Calculated properties

hybrid DFT (HSE06) run on C1 Hf3 N3 Zr1 (space group Pm-3m, no. 221), under biaxial strain of -0.8% in the (110) plane finished: density of electronic states g(E) within roughly 0.2 eV on either side of the Fermi level = 0.212 states/eV per atom, strain energy Es = 2.871 meV/atom, direction-averaged in-plane stress σip (positive for tension) = -4.950 GPa
mBEEF run on Cr4N (space group Cmmm), at 5 GPa finished: density of electronic states g(E) within roughly 0.2 eV on either side of the Fermi level = 1.113 states/eV per atom
hybrid DFT (HSE06) run on NiAgAl (space group Cmcm) (remark: doubtful: it relaxed to a cell whose proportions differ from the given one's by over 8%) finished: density of electronic states g(E) within roughly 0.2 eV on either side of the Fermi level = 0.266 states/eV per atom
optB88-vdW run on LuAuGe (lutetium gold germanide) (space group P63mc, no. 186) finished: density of electronic states g(E) within roughly 0.2 eV on either side of the Fermi level = 0.188 states/eV per atom
LDA (VWN) run on Co-Pd-Pt compound Co2PdPt5 (space group I4/mmm, no. 139), +2.4% axial strain in the [001] direction finished: density of electronic states g(E) within roughly 0.2 eV on either side of the Fermi level = 1.514 states/eV per atom, near-EF spin polarization = -47.53 %, maximum local spin moment = 1.949 μB
DFT-PBEsol run on V-Ir compound VIr (space group Pm-3m, no. 221) finished: density of electronic states g(E) within roughly 0.2 eV on either side of the Fermi level = 1.576 states/eV per atom, Fermi velocity averaged over the Fermi surface = 3.036 10⁵ m/s, near-EF spin polarization = 32.17 %, maximum local spin moment = 1.113 μB
WC run on Zr-Pd compound ZrPd2 (space group Fddd, no. 70) finished: density of electronic states g(E) within roughly 0.2 eV on either side of the Fermi level = 0.372 states/eV per atom
AM05 run on Hf2RhCu3 (space group P4mm), at 8 GPa finished: density of electronic states g(E) within roughly 0.2 eV on either side of the Fermi level = 0.491 states/eV per atom
r²SCAN+rVV10 run on Zr2VC3 (zirconium vanadium carbide) (space group I4/mmm, no. 139) finished: density of electronic states g(E) within roughly 0.2 eV on either side of the Fermi level = 0.373 states/eV per atom
AM05 run on Sc3GaO (scandium gallium oxide) (space group Pm-3m, no. 221) finished: density of electronic states g(E) within roughly 0.2 eV on either side of the Fermi level = 0.582 states/eV per atom
MS-B86bl run on C1 Si5 (space group Imm2, no. 44) finished: density of electronic states g(E) within roughly 0.2 eV on either side of the Fermi level = 0.038 states/eV per atom
optB88-vdW run on Y-Pd-Cu-Ga compound YPd2CuGa2 (space group P-3m1, no. 164) finished: density of electronic states g(E) within roughly 0.2 eV on either side of the Fermi level = 0.449 states/eV per atom
DFT (r2SCAN) run on Ir-Rh-Zn-Al compound IrRhZnAl (space group F-43m, no. 216), under biaxial strain of -0.8% in the (110) plane finished: density of electronic states g(E) within roughly 0.2 eV on either side of the Fermi level = 0.234 states/eV per atom, Fermi velocity averaged over the Fermi surface = 9.715 10⁵ m/s, strain energy Es = 2.334 meV/atom, direction-averaged in-plane stress σip (positive for tension) = -3.576 GPa
DFT (r2SCAN) run on ordered In0.5Al1.5NAs (space group P3m1, no. 156), 20 GPa finished: density of electronic states g(E) within roughly 0.2 eV on either side of the Fermi level = 0.061 states/eV per atom
DFT (r2SCAN) run on Pd-Cu compound PdCu4 (space group I4/m, no. 87), uniaxial ε_[001] = +2.25%, ε⊥ = 0 finished: density of electronic states g(E) within roughly 0.2 eV on either side of the Fermi level = 0.309 states/eV per atom, strain energy Es = 3.792 meV/atom, uniaxial normal stress (compression negative) = 4.314 GPa
DFT-PBEsol run on FeAgO4 (iron silver oxide) (space group I-4, no. 82), in the RuAgO4 lattice finished: density of electronic states g(E) within roughly 0.2 eV on either side of the Fermi level = 0.593 states/eV per atom, near-EF spin polarization = 90.60 %, maximum local spin moment = 0.720 μB